DFT results

Fe substituting for Ir in Cs2IrClBr5 (I4mm) (1 in 4) was studied in SevenNet-0 (machine-learned potential), where its substitution energy equals -0.2 eV.